DFT (PBEsol) predicts that Na replacing Ba (NaBa) in trigonal Ba₂CaS₃ (barium calcium sulfide) (P-3m1, No. 164) (1-in-8 replacement) (remark: doubtful: the moment doesn't fit the electron count, so bands are partly filled on this k-mesh) has a calculated maximum gap around the Fermi energy of 2.035 eV and a calculated occupied-unoccupied gap of 0.000 eV.